DFT results

According to r²SCAN, V2O11S2 (P21/c, no. 14) has a total magnetic moment per atom of 0.0 μB per atom.

According to r²SCAN, the (100) surface of Pb4Zr3TiO12 (I4mm) has a γ_surf of 0.9 J m-2.

According to r²SCAN, the lithium strontium gallium nitride LiSrGaN2 (P21/c, no. 14) has a total magnetic moment per atom of 0.0 μB per atom.

According to HSE06, BaGeO3 (P212121) has a calculated band gap of 5.5 eV.

According to r2SCAN+rVV10, the (0001) surface of tin vanadium iodide SnV2I6 (R3m, no. 160) has a γ_surf of 0.1 J m-2.

At the r²SCAN level, Ba2La2Cu5Au intermetallic (P-3m1, no. 164) shows an E_surf for the lowest-energy termination of the most easily formed face of 0.24 J m-2 and a WF of the most easily formed facet in its most stable termination of 2.52 eV.

At the r2SCAN+rVV10 level, bixbyite-type Bi2O3 shows a density of 9.11 g/cm3, a decomposition energy (negative if stable) of 120 meV per atom and a crystal binding energy relative to isolated atoms of 3.95 eV atom⁻¹. Experiment gives Bi2O3 (P21/c) a cohesive energy of 1735.6 kJ/mol (298 K, standard enthalpy of atomisation). Experiment gives Bi2O3 (phase not stated) a density of 9.044 g/cm³ (from fused basic nitrate).

According to r²SCAN, EuYPd6 intermetallic (P4/mmm, no. 123) has an E_f of -0.7 eV atom⁻¹.

At the band alignment in G0W0 (on r2SCAN's bands) level, the As2Te2Se(0001) surface (R-3m, no. 166) shows a G₀W₀ ionisation potential (IP) of 5.24 eV and a G0W0 electron affinity of the most stable surface of 4.56 eV.

At the r²SCAN level, the (10-10) surface of K3O (P63/mcm) (slab: large) shows an E_ads(H) from r2SCAN of -0.08 eV, a *CO adsorption energy ΔE from r2SCAN of -0.27 eV and a r2SCAN adsorption energy of H relative to that of CO of 0.19 eV.

According to LDA against the same mixture relaxed again, Ta6W5Sn2 intermetallic (P4/mmm, no. 123) (compare: mixture) has an E(compound) − E(competing-phase mixture) in DFT-LDA of 25 meV per atom.

According to r2SCAN+rVV10, the magnesium indium tin antimonide MgIn2SnSb4 (P-42m, no. 111) has a density of 5.17 g/cm3, a decomposition energy (negative if stable) of 20 meV per atom and a crystal binding energy relative to isolated atoms of 2.89 eV atom⁻¹.

At the r2SCAN+rVV10 level, the magnesium beryllium selenide MgBe4Se5 (I-4, no. 82) shows a density of 4.04 g/cm3, a decomposition energy (negative if stable) of 40 meV per atom and a crystal binding energy relative to isolated atoms of 4.09 eV atom⁻¹.

According to r²SCAN, the scandium iron germanide Sc2FeGe2 (C2/m, no. 12) has a compression modulus of 102 GPa.

At the HSE06 level, ordered InAs0.5P0.5 (I-42d, no. 122) shows a calculated smallest valence-to-conduction band separation at the same k-point of 0.84 eV, a calculated Eg^SOC of 0.76 eV, a density of 5.15 g/cm3 and a decomposition energy (negative if stable) of 4 meV per atom.

At the r²SCAN level, HfK2Si3O9 (P63/m, no. 176) shows an equilibrium crystal shape (ECS) flatness of 1.

According to r²SCAN, AlSbO4 (I41md, no. 109) has a calculated band gap of 2.3 eV.

At the r²SCAN level, Mn3Fe3Si2P (P-62m) shows an average volume per atom of 12 Å^3/atom.

According to r²SCAN, Ta17TiMnLi17O36 (Cm, no. 8) has a calculated band gap of 1.8 eV.

According to r2SCAN+rVV10, the lithium zinc gallium arsenide LiZnGaAs2 (I212121, no. 24) has a total magnetic moment per atom of 0.0 μB per atom.

According to r2SCAN+rVV10, the gallium aluminum selenide GaAlSe3 (Cmc21, no. 36) has a density of 4.84 g/cm3, a decomposition energy (negative if stable) of 15 meV per atom and a crystal binding energy relative to isolated atoms of 3.81 eV atom⁻¹.

According to RPBE, the (0001) surface of nickel gallium silicide Ni3GaSi5 (P3m1, no. 156) (slab: large) has a hydrogen adsorption energy calculated with the RPBE functional of -0.04 eV, a CO adsorption energy using the revised PBE functional of Hammer, Hansen and Nørskov of 0.07 eV and a RPBE adsorption energy difference ΔE_H − ΔE_CO of -0.10 eV.

At the r2SCAN, against HSE06's band edges level, the point defect H_i in Ba6Si2O (P21/c, no. 14) shows a H⁺ interstitial formation energy at the valence band edge of -0.61 eV.

At the r²SCAN level, a neutral O vacancy in K2Sn(AsO4)2 (P-3) (O-rich) shows a ΔEf of 2.6 eV.

According to band alignment in G0W0 (on r2SCAN's bands), the Ba2Ge5N8(010) surface (Pmn21, no. 31) (against: water) (remark: about 1.1 eV more on a face of like energy) has a G₀W₀ ionisation potential (IP) of 5.03 eV, an EA (G0W0) of 1.30 eV, a depth of the G₀W₀ valence band maximum below the water oxidation level at pH 7 of -0.22 eV and a G₀W₀ minimum band-edge margin for overall water splitting at neutral pH on the lowest-energy surface of -0.22 eV.

At the an optimally tuned hybrid with spin-orbit coupling level, Na5Au3Hf4O12 (C2/m) shows a calculated band gap of 3.9 eV.

According to r2SCAN+rVV10, the palladium selenide Pd31Se6 (Cmm2, no. 35) (remark: the magnetic order is undecided) has a largest site-resolved magnetic moment of 0.19 μ_B, a magnetisation μ0M of 0.05 T, a spin polarization ratio at the Fermi energy (absolute value) of 30 % and an energetic preference for ferromagnetism over the lowest-lying alternative ordering of 0.0 meV per magnetic atom.

According to HSE06, ordered W0.5Mo0.5Te2 (Cm, no. 8) has a calculated smallest valence-to-conduction band separation at the same k-point of 1.37 eV and a calculated Eg^SOC of 1.00 eV.

According to RPBE, the (111) surface of thulium nickel carbide TmNiC2 (Amm2, no. 38) has a hydrogen adsorption energy calculated with the RPBE functional of -1.21 eV.

At the r²SCAN level, the L12 Ni3Ge(211) surface (Pm-3m, no. 221) shows an E_vac − EF of 4.6 eV.

At the r²SCAN level, the neutral point defect Vac_Cu in In2Cu2Tl3Li3S10 (C2, no. 5) shows a vacancy-induced Δμ_tot of 0.00 μ_B.

At the r²SCAN level, Rb2Na2Bi2Ge2O13C2 (C2, no. 5) shows a total magnetic moment per atom of 0.0 μB per atom.